First-principles data

TiTaAl [P63/mmc]
functional: PET-OMat-S (machine-learned potential)
stiffness matrix element C44: 60.95 GPa
polycrystalline Poisson's ratio ν (Hill average): 0.280
aggregate compressional wave velocity VP: 5.288 km/s
transverse wave speed cT in a polycrystalline solid: 2.924 km/s
ΘD (elastic): 379.2 K

tetragonal MgPdAu6 [I4/mmm, tetragonal]
functional: PET-OMAD-S (machine-learned potential)
stiffness matrix element C44: 39.45 GPa
polycrystalline Poisson's ratio ν (Hill average): 0.394
aggregate compressional wave velocity VP: 3.441 km/s
transverse wave speed cT in a polycrystalline solid: 1.442 km/s
ΘD (elastic): 190.7 K